Relaxed structures from a DFT study of CH3CH2I adsorbed on Mo(110) precovered with 5.3 I per nm²

They can include metastable forms and reference structures, such as a clean host or a free molecule. Learned potentials proposed many of the starting structures, and made any amorphous part.

A slab (C2H5I7Mo64), relaxed in rev-vdW-DF2 with the first 32 atoms held:
78
Lattice="10.9074 0 0 -3.6358 10.2836 0 0 0 27.5" pbc="T T F"
Mo 0 0 6
Mo 2.727 0 6
Mo 5.454 0 6
Mo 8.181 0 6
Mo -0.909 2.571 6
Mo 1.818 2.571 6
Mo 4.545 2.571 6
Mo 7.272 2.571 6
Mo -1.818 5.142 6
Mo 0.909 5.142 6
Mo 3.636 5.142 6
Mo 6.363 5.142 6
Mo -2.727 7.713 6
Mo 0 7.713 6
Mo 2.727 7.713 6
Mo 5.454 7.713 6
Mo 0.909 1.285 8.226
Mo 3.636 1.285 8.226
Mo 6.363 1.285 8.226
Mo 9.089 1.285 8.226
Mo 0 3.856 8.226
Mo 2.727 3.856 8.226
Mo 5.454 3.856 8.226
Mo 8.181 3.856 8.226
Mo -0.909 6.427 8.226
Mo 1.818 6.427 8.226
Mo 4.545 6.427 8.226
Mo 7.272 6.427 8.226
Mo -1.818 8.998 8.226
Mo 0.909 8.998 8.226
Mo 3.636 8.998 8.226
Mo 6.363 8.998 8.226
Mo 2.725 0.017 10.438
Mo 7.271 2.574 10.45
Mo 10.002 2.555 10.439
Mo 3.635 5.149 10.447
Mo 5.458 7.713 10.438
Mo 1.816 10.275 10.449
Mo 10.902 -0.001 10.484
Mo 1.822 2.574 10.475
Mo 4.552 2.574 10.48
Mo 0.906 5.145 10.474
Mo 6.338 5.138 10.454
Mo -1.807 5.154 10.451
Mo -2.727 7.714 10.463
Mo -0.013 7.7 10.453
Mo 2.748 7.71 10.462
Mo 4.54 10.276 10.481
Mo 7.254 6.462 12.549
Mo 3.658 1.247 12.601
Mo 9.077 1.325 12.588
Mo 8.194 3.829 12.597
Mo -0.043 3.877 12.591
Mo 5.393 3.884 12.607
Mo 1.808 6.388 12.571
Mo 3.714 8.947 12.605
Mo -1.765 8.984 12.575
Mo 0.888 9.024 12.603
Mo 0.915 1.298 12.713
Mo 6.353 1.281 12.708
Mo 2.735 3.811 12.664
Mo -0.923 6.431 12.732
Mo 4.546 6.435 12.711
Mo 6.358 9.041 12.694
I 6.821 3.109 14.938
I -2.508 7.55 14.914
I 10.069 0.542 15.038
I 2.705 2.138 15.034
I 0.518 5.342 14.952
I 2.313 9.625 14.953
I 4.349 6.013 15.456
H 4.98 8.533 16.213
C 5.002 7.642 16.849
H 6.034 7.373 17.1
H 3.042 7.923 17.739
C 4.077 7.702 18.04
H 4.079 6.763 18.611
H 4.407 8.506 18.72

A slab (C2H5I7Mo64), relaxed in rev-vdW-DF2 with the first 32 atoms held:
78
Lattice="10.9074 0 0 -3.6358 10.2836 0 0 0 27.5" pbc="T T F"
Mo 0 0 6
Mo 2.727 0 6
Mo 5.454 0 6
Mo 8.181 0 6
Mo -0.909 2.571 6
Mo 1.818 2.571 6
Mo 4.545 2.571 6
Mo 7.272 2.571 6
Mo -1.818 5.142 6
Mo 0.909 5.142 6
Mo 3.636 5.142 6
Mo 6.363 5.142 6
Mo -2.727 7.713 6
Mo 0 7.713 6
Mo 2.727 7.713 6
Mo 5.454 7.713 6
Mo 0.909 1.285 8.226
Mo 3.636 1.285 8.226
Mo 6.363 1.285 8.226
Mo 9.089 1.285 8.226
Mo 0 3.856 8.226
Mo 2.727 3.856 8.226
Mo 5.454 3.856 8.226
Mo 8.181 3.856 8.226
Mo -0.909 6.427 8.226
Mo 1.818 6.427 8.226
Mo 4.545 6.427 8.226
Mo 7.272 6.427 8.226
Mo -1.818 8.998 8.226
Mo 0.909 8.998 8.226
Mo 3.636 8.998 8.226
Mo 6.363 8.998 8.226
Mo 8.173 0.008 10.412
Mo 2.735 7.716 10.449
Mo 8.176 7.714 10.447
Mo 5.453 0.019 10.47
Mo -0.907 2.565 10.457
Mo 1.817 2.567 10.468
Mo 4.531 2.583 10.484
Mo 7.256 2.574 10.479
Mo -1.811 5.137 10.458
Mo 3.643 5.143 10.479
Mo 6.37 5.126 10.456
Mo 0.895 5.151 10.457
Mo 0 7.717 10.474
Mo 5.453 7.713 10.461
Mo -3.623 10.273 10.468
Mo -0.892 10.276 10.463
Mo 0.966 1.247 12.579
Mo 6.404 1.261 12.577
Mo 9.086 1.304 12.631
Mo 8.185 3.835 12.602
Mo 2.665 3.896 12.563
Mo -0.953 6.441 12.558
Mo 4.599 6.376 12.577
Mo 7.288 6.456 12.628
Mo 0.961 8.981 12.563
Mo 3.62 8.999 12.634
Mo 6.294 9.054 12.557
Mo 3.634 1.303 12.745
Mo -0.012 3.84 12.724
Mo 1.826 6.437 12.74
Mo -1.827 9.002 12.749
Mo 5.459 3.851 12.795
I -0.307 1.84 14.99
I 3.569 3.214 15.049
I 0.117 5.67 14.985
I 3.531 7.418 14.97
I 7.372 8.103 14.953
I -0.104 9.686 15.001
I 7.16 4.258 15.134
H 6.065 1.223 15.193
H 7.767 0.78 15.515
C 6.849 1.166 15.979
C 7.056 2.488 16.646
H 6.491 0.41 16.702
H 8.008 2.602 17.178
H 6.213 2.831 17.257

A slab (C2H5I7Mo64), relaxed in rev-vdW-DF2 with the first 32 atoms held:
78
Lattice="10.9074 0 0 -3.6358 10.2836 0 0 0 27.5" pbc="T T F"
Mo 0 0 6
Mo 2.727 0 6
Mo 5.454 0 6
Mo 8.181 0 6
Mo -0.909 2.571 6
Mo 1.818 2.571 6
Mo 4.545 2.571 6
Mo 7.272 2.571 6
Mo -1.818 5.142 6
Mo 0.909 5.142 6
Mo 3.636 5.142 6
Mo 6.363 5.142 6
Mo -2.727 7.713 6
Mo 0 7.713 6
Mo 2.727 7.713 6
Mo 5.454 7.713 6
Mo 0.909 1.285 8.226
Mo 3.636 1.285 8.226
Mo 6.363 1.285 8.226
Mo 9.089 1.285 8.226
Mo 0 3.856 8.226
Mo 2.727 3.856 8.226
Mo 5.454 3.856 8.226
Mo 8.181 3.856 8.226
Mo -0.909 6.427 8.226
Mo 1.818 6.427 8.226
Mo 4.545 6.427 8.226
Mo 7.272 6.427 8.226
Mo -1.818 8.998 8.226
Mo 0.909 8.998 8.226
Mo 3.636 8.998 8.226
Mo 6.363 8.998 8.226
Mo -0.893 2.575 10.438
Mo 3.643 5.144 10.447
Mo 9.081 5.137 10.45
Mo 0.003 7.713 10.45
Mo 5.453 7.717 10.438
Mo -0.925 10.282 10.439
Mo 5.462 0.015 10.451
Mo 8.181 0 10.463
Mo 1.82 2.576 10.475
Mo 4.549 2.569 10.474
Mo 7.264 2.555 10.453
Mo 0.909 5.15 10.479
Mo 6.353 5.16 10.463
Mo 2.732 7.689 10.454
Mo 8.175 7.705 10.48
Mo -3.635 10.279 10.484
Mo 3.676 8.992 12.55
Mo 3.669 1.252 12.591
Mo 9.059 1.331 12.575
Mo 5.42 3.832 12.572
Mo 8.211 3.846 12.605
Mo -0.044 3.864 12.601
Mo 1.864 6.379 12.607
Mo 7.196 6.484 12.606
Mo -1.776 8.998 12.587
Mo 0.879 9.002 12.598
Mo 0.919 1.295 12.713
Mo 6.372 1.272 12.731
Mo 2.681 3.849 12.663
Mo -0.91 6.417 12.709
Mo 4.551 6.43 12.711
Mo 6.405 9.009 12.693
I 7.957 0.154 14.915
I 0.661 7.467 14.939
I 4.865 2.26 14.953
I 1.115 3.265 15.033
I 8.302 5.396 14.953
I -2.837 9.677 15.037
I 4.217 6.086 15.454
H 5.97 8.01 16.194
C 5.508 7.267 16.852
H 6.256 6.536 17.181
H 3.903 8.53 17.591
C 4.676 7.847 17.97
H 4.183 7.064 18.564
H 5.328 8.421 18.651

A slab (C2H5I7Mo64), relaxed in rev-vdW-DF2 with the first 32 atoms held:
78
Lattice="10.9074 0 0 -3.6358 10.2836 0 0 0 27.5" pbc="T T F"
Mo 0 0 6
Mo 2.727 0 6
Mo 5.454 0 6
Mo 8.181 0 6
Mo -0.909 2.571 6
Mo 1.818 2.571 6
Mo 4.545 2.571 6
Mo 7.272 2.571 6
Mo -1.818 5.142 6
Mo 0.909 5.142 6
Mo 3.636 5.142 6
Mo 6.363 5.142 6
Mo -2.727 7.713 6
Mo 0 7.713 6
Mo 2.727 7.713 6
Mo 5.454 7.713 6
Mo 0.909 1.285 8.226
Mo 3.636 1.285 8.226
Mo 6.363 1.285 8.226
Mo 9.089 1.285 8.226
Mo 0 3.856 8.226
Mo 2.727 3.856 8.226
Mo 5.454 3.856 8.226
Mo 8.181 3.856 8.226
Mo -0.909 6.427 8.226
Mo 1.818 6.427 8.226
Mo 4.545 6.427 8.226
Mo 7.272 6.427 8.226
Mo -1.818 8.998 8.226
Mo 0.909 8.998 8.226
Mo 3.636 8.998 8.226
Mo 6.363 8.998 8.226
Mo 2.722 0.006 10.413
Mo 2.724 7.713 10.45
Mo 0 0.02 10.47
Mo 1.804 2.573 10.474
Mo 4.547 2.565 10.459
Mo 7.271 2.566 10.467
Mo 9.982 2.586 10.479
Mo -1.813 5.147 10.477
Mo 0.914 5.125 10.452
Mo 3.644 5.137 10.453
Mo 6.348 5.151 10.457
Mo -2.718 7.716 10.452
Mo -0.001 7.714 10.468
Mo 5.455 7.716 10.474
Mo 1.829 10.273 10.473
Mo 4.563 10.277 10.464
Mo 6.424 1.244 12.578
Mo 0.946 1.258 12.562
Mo 3.625 1.295 12.64
Mo 2.723 3.84 12.595
Mo 8.115 3.899 12.556
Mo -0.851 6.376 12.578
Mo 1.835 6.446 12.628
Mo 4.504 6.437 12.559
Mo -1.835 9.011 12.647
Mo 0.847 9.049 12.567
Mo 6.411 8.98 12.563
Mo 5.438 3.837 12.72
Mo 7.279 6.436 12.742
Mo 3.632 8.999 12.748
Mo 9.094 1.305 12.755
Mo 0.003 3.849 12.784
I 5.148 1.81 14.99
I 8.987 3.236 15.049
I 5.562 5.66 14.989
I -1.924 7.417 14.969
I 1.945 8.056 14.96
I 5.396 9.719 15.012
I 1.696 4.072 15.156
H 2.098 1.406 15.558
H 0.484 1.88 16.216
C 1.563 2.078 16.244
C 2.145 2.178 17.63
H 3.209 2.451 17.611
H 2.063 1.198 18.133
H 1.608 2.911 18.25

A slab (C2H5I7Mo64), relaxed in rev-vdW-DF2 with the first 32 atoms held:
78
Lattice="10.9074 0 0 -3.6358 10.2836 0 0 0 27.5" pbc="T T F"
Mo 0 0 6
Mo 2.727 0 6
Mo 5.454 0 6
Mo 8.181 0 6
Mo -0.909 2.571 6
Mo 1.818 2.571 6
Mo 4.545 2.571 6
Mo 7.272 2.571 6
Mo -1.818 5.142 6
Mo 0.909 5.142 6
Mo 3.636 5.142 6
Mo 6.363 5.142 6
Mo -2.727 7.713 6
Mo 0 7.713 6
Mo 2.727 7.713 6
Mo 5.454 7.713 6
Mo 0.909 1.285 8.226
Mo 3.636 1.285 8.226
Mo 6.363 1.285 8.226
Mo 9.089 1.285 8.226
Mo 0 3.856 8.226
Mo 2.727 3.856 8.226
Mo 5.454 3.856 8.226
Mo 8.181 3.856 8.226
Mo -0.909 6.427 8.226
Mo 1.818 6.427 8.226
Mo 4.545 6.427 8.226
Mo 7.272 6.427 8.226
Mo -1.818 8.998 8.226
Mo 0.909 8.998 8.226
Mo 3.636 8.998 8.226
Mo 6.363 8.998 8.226
Mo -0.903 2.562 10.416
Mo 1.818 2.578 10.44
Mo 6.374 5.143 10.445
Mo -2.72 7.729 10.437
Mo 5.441 7.705 10.43
Mo 8.178 0.013 10.465
Mo 10.898 0.009 10.457
Mo 4.545 2.562 10.466
Mo 7.269 2.572 10.485
Mo -1.812 5.144 10.471
Mo 0.903 5.139 10.458
Mo 3.634 5.138 10.475
Mo 0.011 7.707 10.492
Mo 2.723 7.723 10.491
Mo -0.906 10.267 10.471
Mo 1.814 10.275 10.457
Mo 0.846 1.32 12.579
Mo 3.683 1.285 12.619
Mo 6.347 1.275 12.631
Mo 0.033 3.825 12.628
Mo 8.243 3.814 12.571
Mo 2.695 3.877 12.591
Mo 4.588 6.393 12.569
Mo 7.258 6.446 12.616
Mo -0.958 6.488 12.617
Mo 3.621 8.998 12.646
Mo 6.369 8.979 12.562
Mo 9.062 1.278 12.677
Mo 5.454 3.859 12.733
Mo 1.818 6.413 12.73
Mo -1.783 8.97 12.652
Mo 0.879 9.049 12.716
I 7.115 4.908 14.932
I -3.273 9.965 14.886
I 3.758 2.916 14.974
I 0.153 5.351 14.953
I 3.589 7.245 14.971
I 7.624 1.056 15.121
I 0.253 9.167 15.549
H 2.685 9.373 16.825
C 1.695 9.372 17.288
H 5.181 1.242 17.478
H 1.52 8.436 17.833
C 5.018 0.335 18.076
H 3.981 0.344 18.442
H 5.683 0.392 18.956
